The recoil ejection of SiCl from the surface of p(2×2)-reconstructed Si(100) slab (initially adsorbate-free, tilted dimers) with HCl added at an areal density of 3.4 nm⁻² (SiCl with 3 Si-Si bonds to the surface given 10.13 eV of translational energy straight out along the normal, its Si starting 1.95 Å under the highest atom, single run in a 1.18 nm² cell at 0 K) was studied in r2SCAN molecular dynamics, where its force on the SiCl group directed back towards the surface at 9.46 fs equals 3.53 eV/Å, its force on the SiCl group directed back towards the surface at 19.58 fs equals 4.86 eV/Å, its force on the SiCl group directed back towards the surface at 32.64 fs equals 3.84 eV/Å, its force on the SiCl group directed back towards the surface at 47.73 fs equals 1.96 eV/Å, its force on the SiCl group directed back towards the surface at 65.33 fs equals 1.72 eV/Å and its force on the SiCl group directed back towards the surface at 85.13 fs equals 1.28 eV/Å.